ωB97M-V//r2SCAN+rVV10 run on EtOH adsorbed on amorphous SiO2 with 4.1 Si-CH3 per nm², non-dissociative adsorption, θ = 0.69 nm⁻² (remark: not checked against measurements; one small patch, and a learned potential made the glass) finished: adsorption energy E_ads (negative = exothermic) = -0.54 eV
CCSD(T)-corrected RPA+rSE//r2SCAN+rVV10 run on AlMe2Cl adsorbed on Si(111), with one H on each top Si atom, coverage 0.87 per nm², intact (remark: not checked against measurements; counts from the monomer, though the vapour can be largely dimers) finished: adsorption energy E_ads (negative = exothermic) = -0.42 eV
rev-vdW-DF2//r2SCAN+rVV10 run on HBr adsorbed on bare GaN(10-10), coverage 1.01 per nm², intact (remark: not checked against measurements; at best metastable, as a reacted form is lower in r2SCAN+rVV10) finished: adsorption energy E_ads (negative = exothermic) = -0.56 eV
rev-vdW-DF2 run on MoCl5 adsorbed on Mo(110) precovered with 10.7 H per nm², 1.12 nm² cell (remark: this method missed its lab check on clean surfaces; the layer rearranges into a higher form than its reference, and a lower one may exist; an adsorbed state may be short-lived; it may split as it lands; a ligand has nearly left the adsorbed molecule) finished: E_ads (negative if bound) = -4.79 eV, E_ads − E_ads(clean surface), positive if weaker = 1.54 eV
optB88-vdW//rev-vdW-DF2 run on Ru(CO)4 on the (0001) surface of ruthenium precovered with 9.8 hydrogen atoms per nm², surface cell area 1.02 nm² (remark: the same calculation in rev-vdW-DF2 missed its lab check on clean surfaces; it may split as it lands) finished: E_ads (negative if bound) = -3.33 eV
r2SCAN+rVV10 run on hexafluoroacetylacetone (enol) adsorbed on β-Si3N4(0001) with 6.0 F and 6.0 NH per nm², non-dissociative adsorption, θ = 0.67 nm⁻² (remark: not checked against measurements) finished: adsorption energy E_ads (negative = exothermic) = -0.64 eV
vdW-DF2 run on 1,5-cyclooctadiene adsorbed on bare Cu(111), non-dissociative adsorption, θ = 1.14 nm⁻² (remark: the same calculation in r2SCAN+rVV10 missed its lab check) finished: adsorption energy E_ads (negative = exothermic) = -0.56 eV
RPBE//rev-vdW-DF2 run on Al(CH2CHCH2)(N(CH3)2)2(ad) on the (110) face of CoAl ending in a mixed Al–Co layer (remark: the same calculation in rev-vdW-DF2 missed its lab check; the program warned about an electronic state) finished: E_ads (negative if bound) = -1.16 eV, formation energy relative to Al(s), CH4(g), NH3(g) and H2(g) = 6.79 eV
HSE06-D3//r2SCAN+rVV10 run on Si2H6 adsorbed on the hydroxylated α-Al2O3 (0001) surface (15.3 bridging OH nm⁻²), non-dissociative adsorption, θ = 0.73 nm⁻² (remark: not checked against measurements) finished: adsorption energy E_ads (negative = exothermic) = -0.50 eV
r2SCAN+rVV10//rev-vdW-DF2 run on SiI4 on the Ni/Si-terminated (111) surface of NiSi (remark: the same calculation in rev-vdW-DF2 missed its lab check; some starts fell apart, so it may be short-lived) finished: E_ads (negative if bound) = -0.85 eV, reaction energy to form it from the gases HI, SiH4 and H2 = -3.61 eV
ωB97M-V//r2SCAN+rVV10 run on aniline adsorbed on amorphous HfO2 with 6.7 F per nm², non-dissociative adsorption, θ = 0.84 nm⁻² (remark: not checked against measurements; one small patch, and a learned potential made the glass; the surface is metastable, as it has a lower form) finished: adsorption energy E_ads (negative = exothermic) = -1.71 eV
rev-vdW-DF2//r2SCAN+rVV10 run on Si0.5Ge0.5(100) with OH on each dimer's Si and H on its Ge, on alternate sides of the row, with adsorbed ZrCl4, non-dissociative adsorption, θ = 0.82 nm⁻² (remark: not checked against measurements; one random arrangement of the alloy) finished: adsorption energy E_ads (negative = exothermic) = -1.06 eV
RPBE-D3//r2SCAN+rVV10 run on SiMe3(NEt2) adsorbed on amorphous Si2N2O with 1.7 NH2, 3.4 OH and 3.4 NH per nm², non-dissociative adsorption, θ = 0.85 nm⁻² (remark: not checked against measurements; one small patch, and a learned potential made the glass; the surface is metastable, as it has a lower form) finished: adsorption energy E_ads (negative = exothermic) = -0.80 eV
rev-vdW-DF2//r2SCAN+rVV10 run on HexSH adsorbed on hydroxylated anatase TiO2(001), with 4.7 terminal OH per nm², non-dissociative adsorption, θ = 0.78 nm⁻² (remark: not checked against measurements; the real surface's reconstruction is left out) finished: adsorption energy E_ads (negative = exothermic) = -0.76 eV
rev-vdW-DF2 run on Zr(NEtMe)4 adsorbed on TiN(111), with a full layer of O in the places of the next N, coverage 0.68 per nm², intact (remark: not checked against measurements; an idealized termination; a bond of the surface opens) finished: adsorption energy E_ads (negative = exothermic) = -1.91 eV
rev-vdW-DF2 run on Hf(NMe2)4 adsorbed on bare W(110), coverage 0.88 per nm², intact (remark: the same calculation in r2SCAN+rVV10 missed its lab check; at best metastable, as a reacted form is lower in r2SCAN+rVV10) finished: adsorption energy E_ads (negative = exothermic) = -3.47 eV
rev-vdW-DF2 run on MoO2I2 adsorbed on the Si-terminated (10-11) surface of hexagonal MoSi2 (remark: this method missed its lab check) finished: E_ads (negative if bound) = -3.61 eV, formation energy relative to Mo(s), HI(g), H2O(g) and H2(g) = -4.19 eV